First-principles data

* monoclinic Ag2RhF8 (silver rhodium fluoride) (C2/m, #12): DFT-r2SCAN effective mass of electrons at an angle of 13° to [101] 0.76 m₀, effective mass of electrons at an angle of 24° to [10−1] 3.2 m₀, electron effective mass along the b axis 17 m₀
* La5Au2C2 (Pbam): DFT-r2SCAN average Bader charge of La 1.28 e, average Bader charge of Au -1.85 e, average Bader charge of C -1.36 e